Computed values

* α-cristobalite SiO2(101) with 4.9 single silanols per nm², band of the bend of CH bonded to two C and Hf (mixed with the Si-O stretch of OH bonded to Si; the 5th highest in wavenumber of 6 such; 5 modes per cell) at the reacting site after the step O-H* + HfCp2Cl2 → O-Hf(C5H5)2Cl* + HCl, 1.6 nm² cell: rev-vdW-DF2 (remark: such values missed their lab check in r2SCAN+rVV10; the product may have lower forms) harmonic band position averaged over modes with intensities as weights 905 1/cm